Simulation summary

crystal; symmetry; case; functional; remark; result
Hf2Ir2CoNiAl2; No. 115; +2% uniaxial strain along [100], other dimensions held; PBEsol; -; "density of states within about 0.2 eV of the Fermi level 0.496 states/eV per atom; spin polarisation near the Fermi level 20.48 %; largest spin moment on one atom 1.019 μB; energy relative to the unstrained cell 5.484 meV/atom; uniaxial stress, positive in tension 5.963 GPa"
Nb2V3Mo; No. 166; -; PBEsol; -; "density of states within about 0.2 eV of the Fermi level 0.832 states/eV per atom; shear modulus (Hill average) 64.60 GPa; Young's modulus (Hill average) 175.8 GPa; elastic constant C11 289.5 GPa; elastic constant C12 165.5 GPa; elastic constant C13 168.6 GPa"
V2MoTiN4; No. 187; -; r2SCAN; -; "density of states within about 0.2 eV of the Fermi level 0.564 states/eV per atom; shear modulus (Hill average) 210.0 GPa; Young's modulus (Hill average) 519.6 GPa; elastic constant C11 560.2 GPa; elastic constant C12 194.7 GPa; elastic constant C13 181.2 GPa"
CuPtPd4Au2; I4/mmm; -; vdW-DF-cx; -; density of states within about 0.2 eV of the Fermi level 0.980 states/eV per atom
TaCuAl; No. 74; -; v2-sregTM; -; density of states within about 0.2 eV of the Fermi level 0.521 states/eV per atom
SrMnPb; No. 129; -; HSE06; not the ground state; "density of states within about 0.2 eV of the Fermi level 0.226 states/eV per atom; spin polarisation near the Fermi level -49.18 %; largest spin moment on one atom 4.563 μB"
Fe5Pt2PdNi2; P4/mmm; -1.2% biaxial strain in the (100) plane; r2SCAN; -; "density of states within about 0.2 eV of the Fermi level 0.613 states/eV per atom; spin polarisation near the Fermi level -55.43 %; largest spin moment on one atom 3.100 μB"
ordered Mg0.5Cd0.5; No. 51; -; LDA; -; "density of states within about 0.2 eV of the Fermi level 0.278 states/eV per atom; mean Fermi velocity 9.705 10⁵ m/s; shear modulus (Hill average) 30.70 GPa; Young's modulus (Hill average) 79.68 GPa; Poisson's ratio (Hill average) 0.298; longitudinal speed of sound in a polycrystal 4.248 km/s"